compound & system & method & remark & result \\
\hline
amorphous In-Zn-O with In:Zn = 2:1 & In atom (neighbours O at 2.17, 2.18, 2.20, 2.24 and 2.27 Å; H at 1.84 Å; nearest metal In at 3.22 Å; 1.84 Å from the defect) at interstitial H (charge -1; as H on metal; nearest metals In at 1.8 Å, In at 2.0 Å, Zn at 2.9 Å, Zn at 3.1 Å and In at 3.4 Å) & LAK ΔSCF on r2SCAN geometries & not checked against measurements; a learned potential made the glass; usually not the lowest form at this charge; without the cell's charged background, about 0.2 eV higher per unit of positive charge & In 3d core-level binding energy shift relative to the In average in the defect-free film -0.30 eV \\
amorphous phase of In-Ga-Zn-O with 3:2:1 cation stoichiometry & In atom (with a share of the trapped electrons; neighbours O at 2.20, 2.26, 2.28 and 2.36 Å; nearest metal In at 2.95 Å; 1.86 Å from the defect) at an O vacancy holding one H (charge -1; as H on metal; the missing O was bonded to 1 In, 1 Ga and 1 Zn; nearest metals In at 1.9 Å, Ga at 2.0 Å, Zn at 2.4 Å, In at 2.5 Å and Ga at 3.0 Å) & LAK ΔSCF on r2SCAN geometries & not checked against measurements; a learned potential made the glass; it may ionize in a larger cell; metals trap two of the electrons, and in HSE06 such forms are almost never as stable as charge +1; includes a lasting rearrangement of the glass; without the cell's charged background, about 0.2 eV higher per unit of positive charge & In 3d core-level binding energy shift relative to the In average in the defect-free film -0.41 eV \\
amorphous In-Zn oxide (In:Zn = 5:1) & In atom (neighbours O at 2.06, 2.10, 2.11, 2.15 and 2.22 Å; nearest metal In at 3.14 Å; 2.58 Å from the defect) at interstitial H (charge +1; as a hydroxyl; nearest metals In at 2.6 Å, In at 2.6 Å, In at 2.6 Å, In at 2.8 Å and In at 3.4 Å) & LAK ΔSCF on r2SCAN geometries & not checked against measurements; a learned potential made the glass; without the cell's charged background, about 0.2 eV higher per unit of positive charge & In 3d core-level binding energy shift relative to the In average in the defect-free film -0.11 eV \\
amorphous Al2O3 on amorphous InGaZnO4 & In atom (bonded to 5 O at 2.15 to 2.32 Å and 1 N at 2.27 Å; bonded to the added N; 1.1 Å into the amorphous InGaZnO4 from the interface) at an O vacancy with added N (charge +1; 0.1 Å into the amorphous InGaZnO4 from the interface) in a stack & PBEsol ΔSCF on HSE06 geometries & atoms' shifts narrowly missed their lab check; one small model of the interface; includes a wider rearrangement of the stack & In 3d core-level shift with respect to the mean binding energy in the interior of a-InGaZnO₄ without the defect 0.05 eV; initial-state contribution to the In 3d core-level shift relative to the mean line position inside defect-free amorphous InGaZnO₄ 0.00 eV; In 3d binding energy shift arising from final-state effects, relative to the average line inside the amorphous InGaZnO₄ in the absence of the defect 0.05 eV \\
amorphous In-Ga-Zn oxide (In:Ga:Zn = 2:1:3) & In atom (with a share of the trapped electrons; neighbours O at 2.10, 2.30, 2.30, 2.39 and 2.43 Å; nearest metal In at 2.73 Å; 1.76 Å from the defect) at an O vacancy with one H 2.2 Å away (charge -1; as H on metal; the missing O was bonded to 1 Ga and 2 Zn; the metals nearest to the vacant site are In at 1.6 Å, In at 1.8 Å, Ga at 2.5 Å, Zn at 2.6 Å and Zn at 3.2 Å) & LAK ΔSCF on r2SCAN geometries & not checked against measurements; a learned potential made the glass; the structure isn't a minimum in HSE06; metals trap two of the electrons, and in HSE06 such forms are almost never as stable as charge +1; includes a lasting rearrangement of the glass; without the cell's charged background, about 0.2 eV higher per unit of positive charge & In 3d core-level binding energy shift relative to the In average in the defect-free film -0.22 eV \\
a-HfO₂ on a-In₃GaZn₂O₈ & In atom (bonded to 5 O at 2.00 to 2.28 Å; 3.6 Å from the defect's centre; 2.9 Å into the amorphous In3GaZn2O8 from the interface) at N on O's site with added H (charge +5; spin moment 1 μB; 1.8 Å into the amorphous In3GaZn2O8 from the interface) in a stack & HSE06 ΔSCF & atoms' shifts narrowly missed their lab check; one small model of the interface; the mean of any spin-split line; includes a wider rearrangement of the stack; atoms move off their sites & In 3d BE shift vs. the same atom without the defect 1.12 eV \\
a-HfO₂ on a-InGa₃Zn₂O₈ & In atom (bonded to 6 O at 2.03 to 2.39 Å; 0.9 Å from the defect's centre; 2.3 Å into the amorphous InGa3Zn2O8 from the interface) at a Ga vacancy with added H (charge +1; spin moment 1 μB; 1.4 Å into the amorphous InGa3Zn2O8 from the interface) in a stack & HSE06 ΔSCF & atoms' shifts narrowly missed their lab check; one small model of the interface; the mean of any spin-split line; includes a wider rearrangement of the stack; atoms move off their sites; the passivant doesn't stay bonded at the defect & In 3d core-level shift with respect to the mean binding energy in the interior of a-InGa₃Zn₂O₈ without the defect 0.15 eV \\
amorphous phase of In-Ga-Zn-O with 4:1:1 cation stoichiometry & In atom (with a share of the trapped electrons; neighbours O at 2.16, 2.16, 2.21, 2.23 and 2.26 Å; nearest metal Ga at 2.93 Å; 3.87 Å from the defect) at interstitial H (charge -1; as a hydroxyl; nearest metals In at 2.4 Å, Ga at 2.5 Å, In at 2.5 Å, In at 2.6 Å and Zn at 2.7 Å) & LAK ΔSCF on r2SCAN geometries & not checked against measurements; a learned potential made the glass; it may ionize in a larger cell; metals trap two of the electrons, and in HSE06 such forms are almost never as stable as charge +1; includes a lasting rearrangement of the glass; without the cell's charged background, about 0.2 eV higher per unit of positive charge & In 3d core-level binding energy shift relative to the In average in the defect-free film -0.65 eV \\